Simulation summary

harmonic transition-state theory on RPBE//rev-vdW-DF2 predicts that the reaction IrCp(CO)2* → IrCp(CO)* + CO* on Ir(211) (remark: it probably has a faster way to split) has a log10 of the backward rate constant in s⁻¹ (300 °C, per site at unit coverages) of 4.7 and a log10 of the reaction probability per collision from the gas (300 °C) of 0.0.

HSE06+D3(BJ) gives an S vacancy with added 2 F near the interface of amorphous SiO2 on monolayer MoS2 (1.5 Å into the monolayer MoS2 from interface 1) (remark: one site in one model; not checked against measurements) a binding energy (positive if bound) relative to 2 separate atoms of interstitial F 0.3 Å into the amorphous SiO2 (Fermi level at the VBM of monolayer MoS2) of 2.48 eV.

transition-state theory on rev-vdW-DF2//r2SCAN+rVV10 predicts that the reaction SiH4 → SiH3* + H* on Ge(100)-(2×1), with one H on each dimer atom (1.28 nm² cell, gas at 10 Pa) (remark: this method missed its lab check on sticking probabilities; with estimated vibrations) has a log10 of the rate constant of the reaction from the adsorbed state in s⁻¹ (250 °C) of -3.4.

r2SCAN+rVV10 gives one Ti atom on free-standing graphene with a 555-777 divacancy (remark: this method missed its lab check) a binding energy (at its deepest site, against the free atom, positive if bound) of 3.65 eV, an energy relative to the free atom (at the transition state for passing through) of 0.17 eV, an energy relative to bulk Ti (at its deepest site) of 1.22 eV, an energy relative to bulk Ti (at the transition state for passing through) of 5.04 eV, an energy relative to an adatom on the pristine sheet (at its deepest site) of -2.16 eV and an energy relative to an adatom on the pristine sheet (at the transition state for passing through) of 1.67 eV.